First-principles data

According to r²SCAN, P substituted at the Cu position in non-crystalline Cu50Ta50 (averaged over sites) (remark: this method missed its lab check; a learned potential made the glass; only 1 site gave a value; sites were chosen for an easy hop of the host's atom) has an activation energy of the vacancy hop relative to Cu's own (barrier difference less binding) of 0.39 eV.